Simulation summary

As measured, undoped Cu2CdSiS4 (wurtz-stannite, Pmn21) has a band gap of 2.45 eV (300 K, indirect).
Task: estimate the HSE result for Ge substituting for S (site 3 of 3) in Cu2CdSiS4 [Pmn21] (6.25% Ge).
Answer: computed maximum gap around the Fermi energy 1.020 eV and computed electronic gap between occupied and empty levels 1.020 eV

Q: What does HISS give for tetragonal AlGa2NP2 [No. 119]?
A: The computed maximum gap around the Fermi energy is 1.930 eV and the computed electronic gap between occupied and empty levels is 1.930 eV.

Q: What does HSE06+D3(BJ) give for Sb substituting for S (next to 1 Pt and 2 Zr) in ZrPt2S2Se4 [Cm] (8.33% Sb) (remark: doubtful: a hybrid seldom loses a moment, so this one has probably kept a false state from its start)?
A: The computed maximum gap around the Fermi energy is 0.467 eV, the computed electronic gap between occupied and empty levels is 0.000 eV, the total magnetic moment per cell is 0.000 μB and the largest single-site spin moment (m_max) is 0.000 μB.

Task: estimate the DD-PBE0 result for a Na(Mg) center (site 1 of 3) in monoclinic ordered Mg0.75Zn0.25O [No. 8] (1 in every 12 substituted).
Answer: computed maximum gap around the Fermi energy 3.412 eV, computed electronic gap between occupied and empty levels 1.474 eV, total magnetic moment per cell 1 μB and largest single-site spin moment (m_max) 0.433 μB

Task: estimate the DD-r2SCANH result for a neutral Sc-on-Ga antisite in Sc3GaAl2N6 [P-3m1] (48-atom cell).
Answer: computed maximum gap around the Fermi energy 2.035 eV and computed electronic gap between occupied and empty levels 2.035 eV

Q: What does HSE give for triclinic K2O3SW [No. 2]?
A: The computed maximum gap around the Fermi energy is 4.734 eV and the computed electronic gap between occupied and empty levels is 4.734 eV.

Task: estimate the HSE result for a neutral O(i) center in monoclinic ClCsHORb [No. 8] (periodic cell with 30 atoms).
Answer: computed maximum gap around the Fermi energy 4.233 eV and computed electronic gap between occupied and empty levels 4.233 eV

Task: estimate the HSE result for monoclinic caesium trifluoromethoxide (CsCOF3) [No. 14].
Answer: computed maximum gap around the Fermi energy 7.717 eV and computed electronic gap between occupied and empty levels 7.717 eV

Q: What does mBJ give for a Ga(Ge) center in kesterite Ag2GeSe4Zn (1 in every 5 substituted)?
A: The computed maximum gap around the Fermi energy is 1.274 eV and the computed electronic gap between occupied and empty levels is 0.000 eV.

Q: What does r2SCAN+rVV10 give for a neutral Zn vacancy (site 1 of 5) in CdZn5S5Se [Cm] (36-atom cell)?
A: The computed maximum gap around the Fermi energy is 2.109 eV and the computed electronic gap between occupied and empty levels is 0.000 eV.

Task: estimate the optB88-vdW result for Ge substituting for P (site 2 of 3) in Ga4BP5 [I-4m2] (1 in 25).
Answer: computed maximum gap around the Fermi energy 0.571 eV and computed electronic gap between occupied and empty levels 0.000 eV

Q: What does r²SCAN give for a Sn(Sb) center (site 2 of 8) in monoclinic ordered Ga0.625Al0.375Sb [No. 8] (1 in every 24 substituted)?
A: The computed maximum gap around the Fermi energy is 0.325 eV and the computed electronic gap between occupied and empty levels is 0.000 eV.